When the aqueous conversion of [Ru(C6H18N4)(H2O)2]³⁺ (octahedral, doublet, ligand bound by 4 amine N) to [Ru(C6H19N4)(OH)(H2O)2]³⁺ (octahedral, doublet, ligand bound by 3 amine N, protonated at amine N) (balanced by liquid water; ligand, in any protonation state: triethylenetetramine) is calculated with LC-ωPBE-D3(BJ)/SMD//B3LYP-D4 with no outer waters (remark: not checked against measurements), the standard Gibbs energy change at 25 °C is 27.1 kJ/mol.

We ran RPBE//r2SCAN+rVV10 on the removal of one surface atom as CH4(g) on diamond(111), with one H on each top C atom, after adsorbing 13.7 H per nm² (surface unit cell of 0.88 nm²) (remark: not checked against measurements; a rebuilt layer, which a real surface needn't reach; an upper bound) and found that its removal energy (at the easiest site found, with any ligands taken from the surface) is 3.03 eV.

We ran ωB97M-V//ωB97X-D3(BJ) on gaseous YPhCl (name: chloro(phenyl)yttrium) (remark: not checked against measurements) and found that its adiabatic electron affinity (the anion is rearranged) is 1.19 eV.

We ran r2SCAN+rVV10 on the reaction O-AlMeCl* + OH → O-AlMe(OH)* + Cl (ligand's substitution by a radical; following O-H* + AlMe2Cl → O-AlMeCl* + CH4; the grafted Al is bonded to one O and one OH of the surface) on silanol-terminated SiO2(101) in the α-cristobalite structure, αOH = 4.9 OH/nm² (single silanols only) (surface cell area 1.63 nm²) (remark: not checked against measurements; no saddle was found) and found that its activation barrier (from the start of the path) is 0.00 eV and its overall barrier (largest rise from any state to a later one, desorption included) is 0.55 eV.

When AlH2F* dissociation to AlH2* + F* on the RuAl(110) surface exposing both Al and Ru is calculated with RPBE//rev-vdW-DF2 (remark: this method puts whole depositions too far uphill), the reaction energy (each species adsorbed separately) is 1.71 eV.

When a Si atom occupying a Hf lattice site adjacent to a La atom occupying a Hf lattice site in baddeleyite-type HfO2 (charge 0, spin 1/2, about C1 symmetry, nucleus: Hf with 7 O at 2.01 to 2.27 Å, 2.14 Å from the atom with the most spin) is calculated with r2SCAN on HSE06 geometries (remark: a lower, rearranged state exists), the net spin on the atom (in its Voronoi cell) is -0.013 electrons.

When an O atom (bonded to 3 In; 3.89 Å from the defect) at interstitial H (charge -1; as a hydroxyl; nearest metals In at 2.8 Å, In at 2.8 Å, In at 3.0 Å, In at 3.0 Å and In at 3.2 Å) in a-InGaO (In:Ga = 2:1) is calculated with HSE06 on r2SCAN geometries (remark: such values missed their lab check; a learned potential made the glass; metals trap two of the electrons, and in HSE06 such forms are almost never as stable as charge +1; includes a lasting rearrangement of the glass), the quadrupole coupling C_Q of ¹⁷O is 5.50 MHz.

When polar orthorhombic (Pca21) ZrO2 with Mg on 6.25% of the cation sites and compensating vacancies on 3.12% of the O sites (clamped to the polar phase's (111) plane at 0% biaxial strain, in its own lowest orientation, one quasi-random Zr30Mg2O62 cell) is calculated with r2SCAN+rVV10 (remark: not checked against measurements), the shortest edge of the pseudocubic cell is 5.053 Å, the middle edge of the pseudocubic cell is 5.095 Å and the longest edge of the pseudocubic cell is 5.234 Å.